First-principles data

4H-SiC (starting from P63mc structure 2) was studied in PET-MAD-S 1.6 (machine-learned potential), where its ΔE relative to R3m equals 0.07 meV/atom.

Within PW91, zinc-blende ZnS (remark: doubtful: it includes the strain energy of another functional's geometry) is found to have a ΔE relative to R3m of -1.63 meV/atom.